Calculated properties

zirconium niobium tin sulfide ZrNbSnS6 [P3m1] | DFT-LDA | N(E) within ~0.2 eV of EF 0.312 states/eV per atom
PtAg5 intermetallic [C2/m] | optPBE-vdW | N(E) within ~0.2 eV of EF 0.346 states/eV per atom
vanadium germanide V7Ge [I4/mmm] | r²SCAN | N(E) within ~0.2 eV of EF 1.275 states/eV per atom
WNi2 intermetallic [Cmcm], (001) plane strained biaxially by +2%, remaining dimensions unchanged | GGA-PBEsol | N(E) within ~0.2 eV of EF 0.756 states/eV per atom | strain energy per atom 18.25 meV atom⁻¹ | average of the two in-plane principal stresses (tension taken as positive) 11.81 GPa
C15 ZrCr2 [Fd-3m], +3% biaxial strain in the (111) plane, other dimensions held | r²SCAN | N(E) within ~0.2 eV of EF 0.624 states/eV per atom | strain energy per atom 32.60 meV atom⁻¹ | average of the two in-plane principal stresses (tension taken as positive) 11.04 GPa
scandium bismuth iron oxide ScBiFe2O6 [R3], NM calculation | r²SCAN | N(E) within ~0.2 eV of EF 0.772 states/eV per atom | total energy with respect to the ferromagnetically initialised solution 1193 meV per Fe atom
MoIr3Pt4 intermetallic [I4/mmm] | vdW-DF | N(E) within ~0.2 eV of EF 1.179 states/eV per atom
SrAg3 intermetallic [R-3m] | GGA-PBEsol | N(E) within ~0.2 eV of EF 0.357 states/eV per atom | ⟨vF⟩ 8.486 10⁵ m/s
NiAs-type SeTi, under 3 GPa | r²SCAN | N(E) within ~0.2 eV of EF 0.582 states/eV per atom | ⟨vF⟩ 2.462 10⁵ m/s
Zr2Ag intermetallic [Cmmm], fixed Ti2Ag cell | DFT-LDA | N(E) within ~0.2 eV of EF 1.309 states/eV per atom
strontium bismuth niobium oxide SrBi2NbO6 [R3] | HSE | N(E) within ~0.2 eV of EF 0.178 states/eV per atom
C2GePTi4 [P-6m2] | LAK | N(E) within ~0.2 eV of EF 0.368 states/eV per atom
vanadium lead carbide V3PbC [Cmcm], under 8 GPa | GGA-PBEsol | N(E) within ~0.2 eV of EF 0.711 states/eV per atom
Fe4CoGa5 intermetallic [P4/mmm], biaxially strained by +2% in the (001) plane | BEEF-vdW | N(E) within ~0.2 eV of EF 0.976 states/eV per atom | DOS spin polarization near EF -67.87 % | largest on-site spin moment 0.851 μB
Sc2Rh4ZnGe [R-3m] | GGA-PBEsol | N(E) within ~0.2 eV of EF 0.144 states/eV per atom | polycrystalline shear modulus in the Voigt-Reuss-Hill approximation 83.93 GPa | isotropic Young's modulus in the Voigt–Reuss–Hill (VRH) scheme 218.6 GPa | c11 300.4 GPa | c12 129.7 GPa | c13 122.5 GPa
LuAl2Ga6 [P6/mmm] | PBEsol+SOC (remark: doubtful: the k-mesh, or the interpolation on it, may be too coarse) | N(E) within ~0.2 eV of EF 0.379 states/eV per atom
tungsten iron gold nitride WFe2AuN [P4/mmm], fixed CrFe2AuN cell | DFT-LDA | N(E) within ~0.2 eV of EF 0.982 states/eV per atom | DOS spin polarization near EF -1.71 % | largest on-site spin moment 1.122 μB
Co2Ni intermetallic [P-3m1] | GGA-PBEsol | N(E) within ~0.2 eV of EF 0.938 states/eV per atom | ⟨vF⟩ 3.356 10⁵ m/s | DOS spin polarization near EF -66.90 % | largest on-site spin moment 1.616 μB
Fe7Co [Fm-3m] | OFR2 | N(E) within ~0.2 eV of EF 1.118 states/eV per atom | DOS spin polarization near EF -75.05 % | largest on-site spin moment 2.658 μB
L12 Ni3Fe [Pm-3m], +1.5% biaxial strain in the (111) plane | rMS-RPBEl | N(E) within ~0.2 eV of EF 0.647 states/eV per atom | ⟨vF⟩ 3.642 10⁵ m/s | DOS spin polarization near EF -57.75 % | largest on-site spin moment 3.090 μB | strain energy per atom 5.809 meV atom⁻¹ | average of the two in-plane principal stresses (tension taken as positive) 6.177 GPa; vs measured: unstrained Ni3Fe (Cu3Au type, Pm-3m): ordered moment 2.99 μB (for Fe, ordered state)
AsCdI [P21/m], biaxially strained by +1.5% in the (001) plane | TASK | N(E) within ~0.2 eV of EF 0.185 states/eV per atom
manganese tungsten nitride MnWN2 [P63/mmc] | r²SCAN | N(E) within ~0.2 eV of EF 0.151 states/eV per atom | largest on-site spin moment 4.239 μB
Fe2Ni intermetallic [P-3m1], biaxially strained by -2% in the (11-20) plane | GGA-PBEsol | N(E) within ~0.2 eV of EF 1.385 states/eV per atom | ⟨vF⟩ 2.552 10⁵ m/s | largest on-site spin moment 2.271 μB | average of the two in-plane principal stresses (tension taken as positive) -7.690 GPa
ZrTiZnGa intermetallic [I-4m2], biaxially strained by -3.6% in the (001) plane | r²SCAN | N(E) within ~0.2 eV of EF 0.722 states/eV per atom | ⟨vF⟩ 3.986 10⁵ m/s | strain energy per atom 19.90 meV atom⁻¹ | average of the two in-plane principal stresses (tension taken as positive) -5.293 GPa
Ni3Pt4Cu [P4/mmm] | LDA+SOC | N(E) within ~0.2 eV of EF 1.605 states/eV per atom | largest on-site spin moment 0.471 μB | largest absolute orbital contribution to an atom's magnetic moment 0.057 μB
AlB2-type B2Nb [P6/mmm] | r2SCAN+SOC | N(E) within ~0.2 eV of EF 0.330 states/eV per atom
Rh2MnSe6 [C2/m] | AM05 | N(E) within ~0.2 eV of EF 0.441 states/eV per atom | DOS spin polarization near EF -37.85 % | largest on-site spin moment 1.880 μB
calcium manganese oxide CaMnO2 [P4/mmm] | r2SCAN-L (remark: not the ground state) | N(E) within ~0.2 eV of EF 0.234 states/eV per atom | ⟨vF⟩ 3.352 10⁵ m/s | DOS spin polarization near EF -25.54 % | largest on-site spin moment 3.230 μB
V4W intermetallic [I4/m] | r²SCAN | N(E) within ~0.2 eV of EF 1.330 states/eV per atom
CaSn2Bi2 intermetallic [R-3m], (10-10) plane strained biaxially by -3%, remaining dimensions unchanged | DFT-LDA | N(E) within ~0.2 eV of EF 0.090 states/eV per atom | strain energy per atom 18.28 meV atom⁻¹ | average of the two in-plane principal stresses (tension taken as positive) -3.478 GPa
Ir7RhNi2 [P3m1], +3% uniaxial strain along [0001] | DFT-LDA (remark: doubtful: the average over energy may be far from the value at the Fermi level itself, and can even change the other way) | N(E) within ~0.2 eV of EF 1.496 states/eV per atom
neptunium sulfide NpS [Fm-3m], biaxially strained by +0.8% in the (001) plane | HSE (remark: doubtful: the cells may be in different spin or electronic states, so their differences needn't come from the stated change) | N(E) within ~0.2 eV of EF 0.897 states/eV per atom | DOS spin polarization near EF 65.28 % | largest on-site spin moment 3.745 μB | strain energy per atom -38.67 meV atom⁻¹ | average of the two in-plane principal stresses (tension taken as positive) 0.436 GPa; vs measured: unstrained NpS (Fm-3m): ordered moment 0.9 μB (for Np, 4.2 K)